Computed values

At the DFT-r2SCAN level, RhZnTe (space group F-43m) (remark: doubtful: the k-mesh, or the interpolation on it, may be too coarse) shows a density of states within about 0.2 eV of the Fermi energy of 0.452 states/eV per atom. At the LDA (VWN) level, Cs4Ag2PBi (space group Amm2) shows a calculated direct band gap of 0.738 eV. According to DFT-PBEsol, hcp Ru (space group P63/mmc) (-0.75% uniaxial strain along [11-20]) has a density of states within about 0.2 eV of the Fermi energy of 0.789 states/eV per atom, an average band velocity magnitude at E_F of 6.616 10⁵ m/s, a strain energy of 1.434 meV per atom and a uniaxial stress σ (positive in tension) of -4.250 GPa. According to DFT-HSE06, NiK2H4 (space group I4/mmm) (under +2.25% shear between [001] and [100]) has a calculated direct band gap of 3.149 eV, a strain energy of 0.204 meV per atom and a shear stress σ_s of 0.164 GPa.